crystal & case & method & remark & Ru 3d5/2 core-electron binding energy (CEBE) from E_F on a scale anchored to one measured line [eV] & Ru 3d5/2 core-level shift with respect to the substrate line [eV] \\
\hline
Ru(0001) surface with a 1/4 ML p(2×2) oxygen adlayer in hcp hollow sites & surface Ru atom (bonded to H and 9 Ru; 1.2 Å below the adsorbate-free surface's top heavy atom; one of 2 alike) beside intact adsorbed 3-hexyne, coverage 0.99 × 10¹⁴ cm⁻² & RPBE ΔSCF on r2SCAN+rVV10 geometries & its lab check passed, but had no case like this & 279.56 & -0.44 \\